SevenNet-0+D3(BJ) (machine-learned potential) gives tetragonal HfSnSi2O8 (I-4m2, #119) a mean atomic volume of 10.9 Å3/atom. PBE gives monoclinic ordered Ge0.2Si0.8C (Cm, #8) a density of states N(E) averaged over approximately EF ± 0.2 eV of 0.101 states/eV per atom. r2SCAN+rVV10 gives rhombohedral Y2ScGaN4 (R3m, #160) a hole effective mass mh* harmonically averaged over directions of 0.648 m₀. r²SCAN gives Sr3V2O8 (R-3m) (+1.2% uniaxial strain along [0001]) (remark: doubtful) a hole effective mass mh* harmonically averaged over directions of 2.197 m₀. PBE gives tetragonal YSi2NbO8 (I-4, #82) ((100) biaxial strain, ε∥ = +1.5%, ε⊥ = 0) (remark: doubtful: the k-points may have missed a band edge, or a crossing of bands) a conduction-band effective mass of 4.53 m₀. HSE03 gives rhombohedral In3ScO6 (R3, #146) (+3% shear, axes [1-100] and [11-20]) a calculated Eg (direct) of 3.330 eV. SevenNet-l3i5 (machine-learned potential) predicts that trigonal Zn2Mn2SeTe3 (P3m1, #156) has a mean atomic volume of 23.2 Å3/atom. HSE06 predicts that cubic strontium zirconium oxide (Pm-3m, #221) has a calculated band-gap energy of 4.75 eV. PBEsol gives trigonal ordered InP0.5Sb0.5 (P3m1, #156) (biaxially strained by -1.2% in the (10-10) plane) an energy relative to the unstrained structure of 3.021 meV/atom and an avg. in-plane stress (+ = tension) of -1.179 GPa. PBE predicts that a free-standing 2D crystal of As2Se3 (arsenic(III) selenide) (uniaxially strained in-plane by +1.2%, normal to a shortest lattice vector) has an energy relative to the unstrained structure of 0.241 meV/atom and a uniaxial stress (tension positive) of 0.207 N/m. PBEsol gives Fe9PtSn2 (Cmmm) (+3.6% uniaxial strain along [100]) a net magnetic moment μ of 1.79 Bohr magnetons per atom. PBE predicts that a free-standing 2D crystal of ordered Zn0.5Mg0.5O has an IP of 4.78 eV. PBE+D3(BJ) predicts that rhombohedral Al4C2Sn (R3m, #160) has a cell parameter a of 3.234 angstrom, a c of 35.13 angstrom, a ρ of 3.924 g/cm³, an average nearest-neighbor distance ⟨dNN⟩ of 2.142 angstrom, a distance from carbon to the closest atom in its first coordination shell of 1.887 angstrom and a longest center-to-vertex distance in the C coordination polyhedron of 2.148 angstrom. Stillinger-Weber (force field) predicts that rhombohedral ZnHgSSe (R3m, #160) (biaxially strained by -1% in the (0001) plane) has an energy relative to the unstrained structure of 1.809 meV/atom and an avg. in-plane stress (+ = tension) of -1.203 GPa. PBEsol gives LiNbO2 (P63/mmc) (+2% biaxial strain in the (11-20) plane) a cell parameter a of 2.930 angstrom, a c of 10.60 angstrom, a ρ of 5.635 g/cm³, an average nearest-neighbor distance ⟨dNN⟩ of 2.125 angstrom, a distance from oxygen to the closest atom in its first coordination shell of 2.124 angstrom and a longest center-to-vertex distance in the O coordination polyhedron of 2.182 angstrom. In the lab, unstrained LiNbO2 (hexagonal, P63/mmc) shows a = 2.906, c = 10.447 Å (X-ray powder diffraction). PBE+D3(BJ) predicts that In3Al3N4Sb2 (P3m1) has a ρ of 5.946 g/cm³, an average nearest-neighbor distance ⟨dNN⟩ of 2.209 angstrom, a cell parameter a of 3.199 angstrom, a c of 22.84 angstrom and a mean first-shell distance ⟨R⟩ for the Sb site of 3.042 angstrom. PET-OMAD-S+D3(BJ) (machine-learned potential) gives tetragonal Y3Ge6N11 (P4bm, #100) (biaxially strained by +0.5% in the (001) plane) a mean atomic volume of 12.9 Å3/atom. HSE06 gives a free-standing 2D crystal of PdSeO3 (palladium(II) selenite) (biaxial in-plane strain ε = +3%) a CBM depth below vacuum of 3.61 eV. GFN1-xTB (tight binding) predicts that rhombohedral ordered AlP0.5As0.5 (R3m, #160) (under uniaxial strain of +1% in the [0001] direction) has an energy relative to the unstrained structure of 0.740 meV/atom and an axial stress under uniaxial loading (tensile positive) of 1.096 GPa. PBEsol gives monoclinic Ga6PAs2Sb3 (Pm, #6) a distance from phosphorus to the closest atom in its first coordination shell of 2.349 angstrom and a longest center-to-vertex distance in the P coordination polyhedron of 2.466 angstrom. PBE predicts that Mn3CuZn4 (Im-3m) (-3% biaxial strain in the (111) plane, other dimensions held) has a calculated band-gap energy of 0.00 eV. PBEsol gives trigonal VSiC2 (P3m1, #156) (biaxially strained by +0.8% in the (0001) plane) a density of states N(E) averaged over approximately EF ± 0.2 eV of 0.404 states/eV per atom, an energy relative to the unstrained structure of 1.574 meV/atom and an avg. in-plane stress (+ = tension) of 3.132 GPa. LDA predicts that LaYO3 (P-3m1) (+3.6% biaxial strain in the (0001) plane) has a mean atomic volume of 14.5 Å3/atom. revTPSS gives trigonal Fe5Ni (P-3m1, #164) a net magnetic moment μ of 2.32 Bohr magnetons per atom. PBEsol predicts that TaCo2Al (P4/mmm) (spins alternating (110) planes) has a ρ of 10.66 g/cm³ and an average nearest-neighbor distance ⟨dNN⟩ of 2.545 angstrom. PET-OMat-S (machine-learned potential) predicts that wurtzite gallium(III) antimonide (P63mc, #186) (biaxially strained by +2% in the (10-10) plane) has a minimum optical phonon frequency ω_min at the Γ point (imaginary modes negative) of 40.26 cm^-1. PBEsol predicts that tetragonal CoNiSi2 (P4/mmm, #123) (fixed CoPtSi2 cell) has a density of states N(E) averaged over approximately EF ± 0.2 eV of 0.657 states/eV per atom, a mean magnitude of the group velocity on the Fermi surface of 3.708 10⁵ m/s, a degree of spin polarisation around EF of -36.21 % and a largest atomic spin magnetic moment of 0.418 μ_B. PBE+U predicts that orthorhombic YEr3V4O16 (C222, #21) has a mean atomic volume of 13.5 Å3/atom. MACE-MPA-0 (machine-learned potential) gives orthorhombic AuIn4 (Ccce, #68) a bulk modulus B0 of 42 GPa. SCAN predicts that hexagonal Ta3V7C6 (P-62m, #189) has a density of states N(E) averaged over approximately EF ± 0.4 eV of 0.496 states/eV per atom. MACE-MPA-0 (machine-learned potential) gives Ba3SeTe2 (P-6m2) an E_f of -1.83 eV per atom. r²SCAN predicts that monoclinic Li5Cr2Fe5O12 (C2, #5) has a net magnetic moment μ of 0.50 Bohr magnetons per atom.